First-principles data

- Ag2Al3Zn2 (P21/c): r2SCAN meta-GGA reflectance (450 nm) 77 %, reflectance (550 nm) 77 %, reflectance (633 nm) 78 %, reflectance (650 nm) 78 %
- H4Na3Pd (Pmn21): r2SCAN meta-GGA resistivity times mean free path along worst axis 81.0 ×10⁻¹⁶ Ω m²
- BPd3 (Imm2): r2SCAN meta-GGA mean Bader basin volume (Pd) 15.3 Å³, mean Bader basin volume (B) 6.5 Å³
- Bi2CuPd5 (Pmma): r2SCAN meta-GGA plasma frequency 3.69 eV, rms Fermi velocity 4.15 ×10⁵ m/s, resistivity times mean free path 17.7 ×10⁻¹⁶ Ω m², lowest plasma frequency 3.14 eV, highest plasma frequency 4.19 eV, resistivity times mean free path along best axis 15.8 ×10⁻¹⁶ Ω m²
- AgIrO4Pd (Imma): r2SCAN meta-GGA states at Fermi level with spin-orbit coupling 0.33 per eV per atom
- Cl14KZr (P1): r²SCAN+rVV10 mean Bader basin volume (K) 21.2 Å³, mean Bader basin volume (Zr) 11.9 Å³, mean Bader basin volume (Cl) 29.9 Å³
- GaNi4P (Pmc21): r2SCAN meta-GGA formation energy -0.4 eV per atom
- Ba3Sc2HfO9 (P-3m1): r2SCAN meta-GGA states at Fermi level with spin-orbit coupling 0.49 per eV per atom